Compound, Space group, Method, Volume [Å³ per atom]
IrNi, I41/amd, r²SCAN, 12.4